According to DFT-PBEsol, EuZn₂Si₂ (space group Fmmm) has a polycrystalline longitudinal elastic wave velocity vl of 4.605 km s⁻¹, a transverse wave speed cT in a polycrystalline solid of 2.539 km s⁻¹ and a θD^el of 324.7 K.